Calculated properties

When HfP2O6F2 in P-3m1 is calculated with r2SCAN+rVV10, the electron effective mass is 1.00 m₀.
We ran r2SCAN+rVV10 on Ca2PbGeCl8 in P2/m and found that its electron effective mass is 0.75 m₀.
When potassium indium molybdenum oxide (KInMo2O8) in Pnma is calculated with r2SCAN meta-GGA, the electron effective mass is 4.10 m₀.
When ordered Mg0.5Cd0.5Te0.5Se0.5 in Cc is calculated with r2SCAN+rVV10, the electron effective mass is 0.17 m₀.